Computed values

Within r2SCAN meta-GGA, Ni_Ir at the Σ5 (310)[001] STGB of CsCl-type IrAl (replacing the least crowded iridium atom, one solute atom for every 0.85 nm²) (remark: not checked against measurements) is found to have an energy of the segregated solute minus that of the solute on a substitutional site in bulk IrAl of 0.35 eV.